We ran PET-OMat-S (machine-learned potential) on tetragonal MgNbRh2 (P4/mmm, tetragonal) (remark: without LO-TO splitting) and found that its highest phonon wavenumber at q = 0 (without LO–TO splitting) is 294 1/cm.

We ran SOGGA on fluorite-type PtIn2 (remark: without LO-TO splitting) and found that its highest phonon wavenumber at q = 0 (without LO–TO splitting) is 143 1/cm.

We ran rVV10 on trigonal HfZrSe3Te (P3m1, trigonal) ([1-100] axis strained uniaxially by -0.75%) (remark: without LO-TO splitting) and found that its highest phonon wavenumber at q = 0 (without LO–TO splitting) is 238 1/cm.

When orthorhombic In6P5Sb (C222, orthorhombic) is calculated with PET-MAD-S 1.6 (machine-learned potential) (remark: without LO-TO splitting), the highest phonon wavenumber at q = 0 (without LO–TO splitting) is 319 1/cm.

When tetragonal Ga2SSe2 (I41md, tetragonal) is calculated with PET-OMat-S (machine-learned potential) (remark: without LO-TO splitting), the highest phonon wavenumber at q = 0 (without LO–TO splitting) is 358 1/cm.

When monoclinic Ag2CdGeSe2Te2 (C2, monoclinic) (+1% uniaxial deformation along [010], cell otherwise fixed) is calculated with r2SCAN (remark: without LO-TO splitting), the highest phonon wavenumber at q = 0 (without LO–TO splitting) is 250 1/cm.

We ran HSE06 on trigonal GaAl3As2Sb2 (P3m1, trigonal) (remark: without LO-TO splitting) and found that its highest phonon wavenumber at q = 0 (without LO–TO splitting) is 375 1/cm.

We ran PBEsol on rhombohedral Hf2CdC (R-3m, rhombohedral) (remark: without LO-TO splitting) and found that its highest phonon wavenumber at q = 0 (without LO–TO splitting) is 607 1/cm.

We ran HSE06 on La2Mn2O3Se2 (I4/mmm) (remark: without LO-TO splitting) and found that its highest phonon wavenumber at q = 0 (without LO–TO splitting) is 464 1/cm.

We ran PET-OMat-S (machine-learned potential) on rhombohedral CoCu3 (R-3m, rhombohedral) (remark: without LO-TO splitting) and found that its highest phonon wavenumber at q = 0 (without LO–TO splitting) is 262 1/cm.

When tetragonal TaWGe (P4/nmm, tetragonal) is calculated with HSE06 (remark: without LO-TO splitting), the highest phonon wavenumber at q = 0 (without LO–TO splitting) is 269 1/cm.

We ran PBEsol on rhombohedral SrAu2Cd (R-3m, rhombohedral) (remark: without LO-TO splitting) and found that its highest phonon wavenumber at q = 0 (without LO–TO splitting) is 150 1/cm.